DFT results

Compound	Symmetry	Case	Theory	Result
diamond cubic Si	-	substitutional Au impurity adjacent to a substitutional C impurity, charge state +1, Cs symmetry, close to C3v	HSE06 at r2SCAN's lattice	average C–Si bond length (3 bonds of the defect C, 64-site supercell, single k-point) 1.959 Å
α-quartz SiO2	#154	C-on-O substitution adjacent to an interstitial K atom, C1-symmetric defect with net charge -1	RPBE at r2SCAN's lattice	mean separation of the defect's carbon atom from 3 neighbouring silicon atoms 1.761 Å
sinoite (Si2N2O)	-	C-on-N substitution adjacent to an O vacancy defect, C1-symmetric defect with net charge 0	PBEsol at r2SCAN's lattice	mean separation of the defect's carbon atom from 3 neighbouring silicon atoms 1.826 Å